Computed values

According to r²SCAN+U shifted to the HSE06 gap, Mn3OF6 [P1] has a long-wavelength limit of the optical refractive index n_∞ of 1.96, a clamped-ion dielectric permittivity ε(∞) of 3.84, an index of refraction n for 589 nm light of 2.14, an optical birefringence (λ → ∞) of 0.186, a Δn(589 nm) of 0.414 and a direct absorption edge (α = 1 μm⁻¹) of 1.52 eV.
At the DFT (r2SCAN) level, Ho5Au2Bi [I4/mcm] shows an ε_2^inter(3 eV) of 8.8 and an ε_2^inter(5 eV) of 7.3.
At the DFT (r2SCAN) level, Cs3HoF6 [C2/m] shows a m_h* (18° from a*) of 4.2 m₀, a hole mass 18° off the c-axis of 12 m₀ and a m*_h,b of 14 m₀.
According to DFT (r2SCAN), the 193Ir Mössbauer spectrum of CaIrZnAl [Cmc21] has an Ir Mössbauer shift δ (w.r.t. Ir metal) of 1.28 mm/s.